Simulation summary

Q: What does r2SCAN+D3(BJ)-ATM give for the (0001) face of hexagonal Mg3YZn3 (P63/m) (6.8 Å thick film)?
A: The surface energy is 1.16 J m⁻².

Q: What does HSE06 give for the (100) face of tetragonal Ga3NP2 (I-4m2) (3.6 Å thick film)?
A: The absorbed-to-incident intensity ratio I_abs/I0 at 589 nm (free-standing film) is 0.233 % and the absorbed-to-incident intensity ratio I_abs/I0 at 193 nm (free-standing film) is 10.17 %.

Task: estimate the r²SCAN result for a neutral missing nickel atom (v_Ni) (site 4 of 4) in tetragonal AlHf2Ni9 (P4/mmm) (supercell size: 48 atoms).
Answer: near-Fermi-level density of states (DOS, window half-width ≈ 0.4 eV) 0.646 states/eV per atom

Task: estimate the r²SCAN result for monoclinic Li2O4Rb2Th (C2/m).
Answer: a 12.78 Å, length of lattice vector b 3.624 Å and lattice constant c 6.735 Å

Q: What does r²SCAN give for the (010) surface of Y6PtZn5 (Cmmm) (22.3 Å film)?
A: The near-Fermi-level density of states (DOS, window half-width ≈ 0.2 eV) is 0.693 states/eV per atom.

Task: estimate the PET-OMat-S (machine-learned potential) result for Au2Cu2Sn (P4/mbm).
Answer: lowest zone-center optical phonon frequency (negative if imaginary) 15.75 cm^-1

Task: estimate the r²SCAN result for a slab cut parallel to the (101) plane of CrNb4Si3 (approximately 9 Å thick, with Hf on the outermost Nb sites).
Answer: theoretical band gap 0.00 eV

Task: estimate the r²SCAN result for Ge substituting for Sb in Mg2InSbN4 (Pmn21) (1 in 4).
Answer: a 6.772 Å, length of lattice vector b 5.939 Å, lattice constant c 5.457 Å, avg. dopant–NN distance (4 neighbors) 1.875 Å and change in average atomic volume -1.469 %

Task: estimate the r2SCAN+D3(BJ) result for a neutral scandium antisite on the tin site (Sc_Sn) in tetragonal MgSc2Sn (P4/mmm) (supercell size: 32 atoms).
Answer: near-Fermi-level density of states (DOS, window half-width ≈ 0.4 eV) 0.947 states/eV per atom

Q: What does HISS+SOC give for Pd2Al (Pnma)?
A: The near-Fermi-level density of states (DOS, window half-width ≈ 0.4 eV) is 0.286 states/eV per atom.

Task: estimate the r2SCAN+D3(BJ)+SOC result for tetragonal AlPtY2 (P4/mmm).
Answer: near-Fermi-level density of states (DOS, window half-width ≈ 0.2 eV) 0.362 states/eV per atom and average electron speed at the Fermi level 5.384 10⁵ m/s

Q: What does PBEsol give for the (110) face of cubic AcHO (F-43m) (10.3 Å thick film)?
A: The ionization potential (IP) is 4.02 eV.

Task: estimate the r2SCAN+rVV10 result for a substitutional strontium impurity at the lanthanum site (Sr_La) in rhombohedral FeLa2O6Zn (R-3) (substituted fraction x = 1/8).
Answer: net spin magnetic moment per cell 14.99 μ_B and maximum local spin moment 3.285 μ_B

Q: What does rev-vdW-DF2 give for triclinic PtSSnTe3 (P1)?
A: The mixing enthalpy with respect to C2/m SnPtTe4 and C2/m SnPtS4 is 28.20 meV atom⁻¹.

Q: What does vdW-DF-C09 give for a sheet of Ta2W3S10 (Cm) (1 layer)?
A: The near-Fermi-level density of states (DOS, window half-width ≈ 0.2 eV) is 0.321 states/eV per atom.

Q: What does revTPSS give for a neutral missing selenium atom (v_Se) in monoclinic CaFeOSe (P21) (supercell size: 32 atoms) (remark: doubtful)?
A: The net spin magnetic moment per cell is 4 μ_B and the maximum local spin moment is 3.273 μ_B.

Task: estimate the LDA result for a substitutional niobium impurity at the silicon site (Nb_Si) in O4SiZn2-V (Imma) (substituted fraction x = 1/4) (remark: doubtful: the moment doesn't fit the electron count, so bands are partly filled on this k-mesh).
Answer: theoretical max. energy gap near EF 2.182 eV and theoretical E_LUMO − E_HOMO 0.000 eV
In the lab, undoped O4SiZn2 (willemite, R-3) shows a band gap of 5.4 eV.

Task: estimate the LAK result for the (001) face of monoclinic Br6Tl2Zr (C2/m) (12.2 Å thick film).
Answer: ionization potential (IP) 6.97 eV

Q: What does PBEsol give for the (010) face of orthorhombic AgIn2Ni (Imm2) (8.6 Å thick film) (remark: doubtful: the cells may differ in a second way, such as a distortion that only some of them made, so their differences needn't come from the stated change)?
A: The work function is 3.95 eV.

Q: What does BEEF-vdW give for the (010) face of orthorhombic AsBaCaCdP (Cmc21) (8.6 Å thick film)?
A: The ionization potential (IP) is 2.73 eV.

Q: What does r²SCAN give for a substitutional thallium impurity at the indium site (Tl_In) in monoclinic AlGaInP3 (P21) (substituted fraction x = 1/8)?
A: The a is 3.951 Å, the length of lattice vector b is 6.518 Å, the lattice constant c is 10.48 Å, the avg. dopant–NN distance (4 neighbors) is 2.582 Å and the change in average atomic volume is 0.233 %.

Q: What does r2SCAN+rVV10 give for a sheet of MgWO4 (C2/c) (1 layer)?
A: The electron affinity χ is 4.15 eV.

Task: estimate the r²SCAN result for the (0001) surface of NiSe (P63/m) (7.5 Å film).
Answer: average nearest-neighbor distance 2.245 Å, film thickness (nucleus to nucleus) 5.755 Å and closest atom–atom distance 2.232 Å

Task: estimate the rev-vdW-DF2 result for monoclinic As3S2SbSn4Te8 (Cm).
Answer: mixing enthalpy with respect to P-3m1 Sn2Sb2STe4 and P-3m1 Sn2As2STe4 2.853 meV atom⁻¹